Simulation summary

| formula | space group | functional | atomization energy per atom [eV per atom] |
|---|---|---|---|
| CsClF2 | No. 12 | AFQMC | 2.714 |